Computed values

4H-SiC(0001), with one H on each top Si atom, recoil ejection of C from the surface, kick 50° from the outward normal at a random open azimuth to the C atom, which has 4 C-Si bonds to the surface and lies 2.10 Å below the highest atom, 0.98 nm² cell at 0 K, one trajectory after a recoil of 21.06 eV
functional: r2SCAN molecular dynamics
sphere-integrated magnetic moment on the C after 47.19 fs: 0.87 μ_B
sphere-integrated magnetic moment on the C after 56.82 fs: 0.98 μ_B
sphere-integrated magnetic moment on the C after 68.33 fs: 1.00 μ_B
sphere-integrated magnetic moment on the C after 80.17 fs: 1.01 μ_B